Calculated properties

Task: estimate the MACE-MPA-0 (machine-learned potential) result for Cd3ZnSeTe3 (Cm).
Answer: wavenumber of the lowest-lying optical phonon at the Brillouin zone centre (negative if imaginary) 29.23 1/cm

Task: estimate the Stillinger-Weber (force field) result for CdHg5Te6 (No. 156) (-0.8% uniaxial strain parallel to [0001]).
Answer: wavenumber of the lowest-lying optical phonon at the Brillouin zone centre (negative if imaginary) 19.01 1/cm

Q: What does GAM give for TiSi3C4 (No. 156)?
A: The wavenumber of the lowest-lying optical phonon at the Brillouin zone centre (negative if imaginary) is 126.0 1/cm, the average electronic part of the relative permittivity is 9.392 and the isotropically averaged refractive index n(λ → ∞) is 3.065.

Q: What does HSE06+D3 give for orthorhombic antimony selenide (+1% uniaxial strain parallel to [001])?
A: The wavenumber of the lowest-lying optical phonon at the Brillouin zone centre (negative if imaginary) is 15.47 1/cm.

Task: estimate the PET-OMat-S (machine-learned potential) result for CoNiCuAl2 (No. 156) (shear strain of +1.5% between the [0001] and [1-100] directions).
Answer: wavenumber of the lowest-lying optical phonon at the Brillouin zone centre (negative if imaginary) 134.0 1/cm

Task: estimate the PET-MAD-S 1.6+D3(BJ) (machine-learned potential) result for LiYCl4 (C2/m).
Answer: wavenumber of the lowest-lying optical phonon at the Brillouin zone centre (negative if imaginary) 69.66 1/cm

Task: estimate the PET-MAD-S 1.6+D3(BJ) (machine-learned potential) result for Mg2Cd4ZnSe7 (R3m).
Answer: wavenumber of the lowest-lying optical phonon at the Brillouin zone centre (negative if imaginary) 21.16 1/cm, Tr(κL)/3 at room temperature 5.161 W/(m K), lattice contribution to the thermal conductivity normal to the c axis at room temperature 5.543 W/(m K), phonon thermal conductivity along the c-axis at room temperature 4.398 W/(m K) and isotopically pure lattice thermal conductivity κ_pure at room temperature, averaged over x, y and z 5.313 W/(m K)

Q: What does HSE12 give for WFe3Si2 (No. 123) (+0.75% uniaxial strain parallel to [100])?
A: The wavenumber of the lowest-lying optical phonon at the Brillouin zone centre (negative if imaginary) is 103.2 1/cm.

Q: What does LDA give for LaHgPO (P4/nmm)?
A: The wavenumber of the lowest-lying optical phonon at the Brillouin zone centre (negative if imaginary) is 33.38 1/cm.

Q: What does HSE06 give for CrAl4 (No. 229)?
A: The wavenumber of the lowest-lying optical phonon at the Brillouin zone centre (negative if imaginary) is -28.42 1/cm.

Q: What does PBEsol give for ScLuO3 (No. 187)?
A: The wavenumber of the lowest-lying optical phonon at the Brillouin zone centre (negative if imaginary) is 143.5 1/cm, the average electronic part of the relative permittivity is 3.898, the isotropically averaged refractive index n(λ → ∞) is 1.974 and the double refraction (ne − no) is 0.327.

Task: estimate the r2SCAN result for In3Ga2P4As (No. 44).
Answer: wavenumber of the lowest-lying optical phonon at the Brillouin zone centre (negative if imaginary) 52.76 1/cm

Task: estimate the r2SCAN result for HgZn3SeTe3 (Pmm2) (+3.38% shear strain between [100] and [010]).
Answer: wavenumber of the lowest-lying optical phonon at the Brillouin zone centre (negative if imaginary) 27.17 1/cm

Q: What does HSE06 give for BaSn2 (No. 74)?
A: The wavenumber of the lowest-lying optical phonon at the Brillouin zone centre (negative if imaginary) is 47.15 1/cm.

Task: estimate the EAM (force field) result for Ta5W (No. 12).
Answer: wavenumber of the lowest-lying optical phonon at the Brillouin zone centre (negative if imaginary) 84.06 1/cm

Q: What does r2SCAN give for CsHO (No. 36) (ε_biax = +3% in the (001) plane, all other strains zero)?
A: The wavenumber of the lowest-lying optical phonon at the Brillouin zone centre (negative if imaginary) is 44.91 1/cm, the average electronic part of the relative permittivity is 2.671 and the isotropically averaged refractive index n(λ → ∞) is 1.634.